{"formula": "electron-impact dissociative attachment of CoI(CO) gas forming Co(CO) and I⁻", "xc": "r2SCAN-D4//ωB97X-D3(BJ)", "remark": "not checked against measurements", "thermochemical threshold at 0 K [eV]": 0.46}
{"formula": "the gas-phase dissociative ionization e⁻ + SnOI2 → SnI2 + O⁺ + 2 e⁻", "xc": "r2SCAN-D4//ωB97X-D3(BJ)", "remark": "not checked against measurements", "thermochemical threshold at 0 K [eV]": 16.40}
{"formula": "gas-phase dissociative electron attachment e⁻ + Hf(tBu)(OMe)3 → Hf(tBu)(OMe)2⁻ + OCH3", "xc": "PBE0-D3(BJ)//ωB97X-D3(BJ)", "remark": "not checked against measurements", "thermochemical threshold at 0 K [eV]": 4.89}
{"formula": "gas-phase dissociative ionization e⁻ + HfCl2(OMe)2 → HfCl(OMe)2⁺ + Cl + 2 e⁻", "xc": "PBE0-D3(BJ)//ωB97X-D3(BJ)", "remark": "not checked against measurements", "thermochemical threshold at 0 K [eV]": 11.79}
{"formula": "gas-phase dissociative ionization e⁻ + BH2(vinyl) → BH(vinyl) + H⁺ + 2 e⁻", "xc": "PBE0-D3(BJ)//ωB97X-D3(BJ)", "remark": "not checked against measurements", "thermochemical threshold at 0 K [eV]": 17.79}
{"formula": "dissociative electron attachment to gas-phase BH2(OH2) giving BH(OH2)⁻ (a weakly bound complex of fragments) + H", "xc": "B2GP-PLYP-D3(BJ)//ωB97X-D3(BJ)", "remark": "not checked against measurements; the neutral has a lower form", "thermochemical threshold at 0 K [eV]": 0.04}
{"formula": "gas-phase dissociative ionization e⁻ + Mg(thd)2 → Mg(thd)⁺ + thd + 2 e⁻", "case": "thd: 2,2,6,6-tetramethyl-3,5-heptanedionato", "xc": "PBE0-D3(BJ)//ωB97X-D3(BJ)", "remark": "not checked against measurements", "thermochemical threshold at 0 K [eV]": 11.31}
{"formula": "gas-phase dissociative electron attachment e⁻ + EtPO3H2 → CH3CH2PO2OH + H⁻", "case": "parent molecule: ethylphosphonic acid", "xc": "CCSD(T)//ωB97X-D3(BJ)", "remark": "not checked against measurements", "thermochemical threshold at 0 K [eV]": 4.19}
{"formula": "the gas-phase dissociative ionization e⁻ + CrO(OH) → Cr(OH)⁺ + O + 2 e⁻", "xc": "ωB97M-V//ωB97X-D3(BJ)", "remark": "not checked against measurements; unsure, as CCSD(T) disagrees", "thermochemical threshold at 0 K [eV]": 12.58}
{"formula": "gas-phase dissociative electron attachment e⁻ + AlMe2(CF3) → AlMe2⁻ + CF3", "xc": "ωB97M-V//ωB97X-D3(BJ)", "remark": "not checked against measurements", "thermochemical threshold at 0 K [eV]": 2.78}
{"formula": "gas-phase dissociative ionization e⁻ + AlMe3(thf) → AlMe2(thf) + CH3⁺ + 2 e⁻", "case": "thf: tetrahydrofuran", "xc": "ωB97M-V//ωB97X-D3(BJ)", "remark": "not checked against measurements", "thermochemical threshold at 0 K [eV]": 13.56}
{"formula": "gas-phase dissociative electron attachment e⁻ + Zr(NH2)(NMe2)2 → Zr(NH2)(NMe2)⁻ + NMe2", "xc": "ωB97M-V//ωB97X-D3(BJ)", "remark": "not checked against measurements", "thermochemical threshold at 0 K [eV]": 3.48}
{"formula": "gas-phase dissociative ionization e⁻ + TaF4(OSiMe3) → TaF3(OSiMe3)⁺ + F + 2 e⁻", "xc": "B2GP-PLYP-D3(BJ)//ωB97X-D3(BJ)", "remark": "not checked against measurements", "thermochemical threshold at 0 K [eV]": 12.38}
{"formula": "dissociative electron ionisation of an isolated CuCl(NH3) molecule into Cu(NH3)⁺, atomic chlorine and 2 outgoing electrons", "xc": "PBE0-D3(BJ)//ωB97X-D3(BJ)", "remark": "not checked against measurements", "thermochemical threshold at 0 K [eV]": 10.74}
{"formula": "the gas-phase dissociative ionization e⁻ + PdS → Pd + S⁺ + 2 e⁻", "xc": "r2SCAN-D4//ωB97X-D3(BJ)", "remark": "not checked against measurements", "thermochemical threshold at 0 K [eV]": 13.70}
{"formula": "dissociative (e,2e) reaction of gas-phase Hf(SiH3)Cl3 leading to neutral Hf(SiH3)Cl2 and the Cl⁺ ion", "xc": "PBE0-D3(BJ)//ωB97X-D3(BJ)", "remark": "not checked against measurements", "thermochemical threshold at 0 K [eV]": 18.37}
{"formula": "gas-phase dissociative ionization e⁻ + α-terpinene → C9H13⁺ (SMILES C[CH]C1=CC=C(C)CC1) + CH3 + 2 e⁻", "case": "parent molecule: 1-isopropyl-4-methyl-1,3-cyclohexadiene", "xc": "CCSD(T)//ωB97X-D3(BJ)", "thermochemical threshold at 0 K [eV]": 9.26}
{"formula": "gas-phase dissociative ionization e⁻ + MoCp → Mo + Cp⁺ + 2 e⁻", "xc": "PBE0-D3(BJ)//ωB97X-D3(BJ)", "remark": "not checked against measurements", "thermochemical threshold at 0 K [eV]": 10.45}
{"formula": "electron-induced heterolytic cleavage of gas-phase Ru(OH) into the Ru cation and the OH anion", "xc": "B2GP-PLYP-D3(BJ)//ωB97X-D3(BJ)", "remark": "not checked against measurements; an atom's spin-orbit lowering may be too small", "thermochemical threshold at 0 K [eV]": 8.67}
{"formula": "the gas-phase dissociative ionization e⁻ + TeHMe → TeMe⁺ + H + 2 e⁻", "xc": "r2SCAN-D4//ωB97X-D3(BJ)", "remark": "not checked against measurements", "thermochemical threshold at 0 K [eV]": 10.95}
{"formula": "gas-phase dissociative ionization e⁻ + AlHMe → AlMe⁺ + H + 2 e⁻", "xc": "B2GP-PLYP-D3(BJ)//ωB97X-D3(BJ)", "remark": "not checked against measurements", "thermochemical threshold at 0 K [eV]": 9.61}
{"formula": "gas-phase dissociative ionization e⁻ + Si(OH)(OMe)2 → Si(OH)(OMe) + OCH3⁺ (rearranged) + 2 e⁻", "xc": "PBE0-D3(BJ)//ωB97X-D3(BJ)", "remark": "not checked against measurements", "thermochemical threshold at 0 K [eV]": 10.15}
{"formula": "dissociative electron ionisation of an isolated CH3CF2CH3 molecule into CH3CFCH3⁺, atomic fluorine and 2 outgoing electrons", "case": "parent molecule: 2,2-difluoropropane", "xc": "ωB97M-V//ωB97X-D3(BJ)", "thermochemical threshold at 0 K [eV]": 12.21}
{"formula": "electron-impact dissociative attachment of SnCl2I gas forming SnCl2 and I⁻", "xc": "PBE0-D3(BJ)//ωB97X-D3(BJ)", "remark": "not checked against measurements", "thermochemical threshold at 0 K [eV]": -2.07}
{"formula": "gas-phase CO⁺ formation via e⁻ + Co(CO)2 → Co(CO) + CO⁺ + 2e⁻", "xc": "B2GP-PLYP-D3(BJ)//ωB97X-D3(BJ)", "remark": "not checked against measurements; the double hybrid and the other functionals disagree; spin-contaminated", "thermochemical threshold at 0 K [eV]": 16.85}
{"formula": "gas-phase ion-pair formation e⁻ + SrMe2 → SrMe⁺ + CH3⁻ + e⁻", "xc": "CCSD(T)//ωB97X-D3(BJ)", "remark": "not checked against measurements", "thermochemical threshold at 0 K [eV]": 7.08}
{"formula": "BCl2⁻ formation by electron attachment to gas-phase BOCl2 with loss of a neutral oxygen atom", "xc": "r2SCAN-D4//ωB97X-D3(BJ)", "remark": "not checked against measurements", "thermochemical threshold at 0 K [eV]": 4.78}
{"formula": "the gas-phase dissociative ionization e⁻ + RuOCl3 → RuCl3⁺ + O + 2 e⁻", "xc": "PBE0-D3(BJ)//ωB97X-D3(BJ)", "remark": "not checked against measurements", "thermochemical threshold at 0 K [eV]": 13.49}
{"formula": "dissociative electron ionisation of an isolated RuH2F molecule into RuHF⁺, atomic hydrogen and 2 outgoing electrons", "xc": "PBE0-D3(BJ)//ωB97X-D3(BJ)", "remark": "not checked against measurements; a species has a lower, rearranged form", "thermochemical threshold at 0 K [eV]": 11.17}
{"formula": "gas-phase dissociative ionization e⁻ + CF3OCF=CF2 → CF2CFO + CF3⁺ + 2 e⁻", "case": "parent molecule: perfluoro(methyl vinyl ether)", "xc": "PBE0-D3(BJ)//ωB97X-D3(BJ)", "thermochemical threshold at 0 K [eV]": 11.23}
{"formula": "the gas-phase dissociative ionization e⁻ + triaz → (CH3)2CHNN + NiPr⁺ (rearranged) + 2 e⁻", "case": "parent molecule: the neutral radical of the 1,3-diisopropyltriazenido ligand", "xc": "r2SCAN-D4//ωB97X-D3(BJ)", "remark": "not checked against measurements", "thermochemical threshold at 0 K [eV]": 8.14}
{"formula": "gas-phase dissociative electron attachment e⁻ + BCl2(OtBu) → BCl2 + OtBu⁻", "xc": "B2GP-PLYP-D3(BJ)//ωB97X-D3(BJ)", "remark": "not checked against measurements", "thermochemical threshold at 0 K [eV]": 4.01}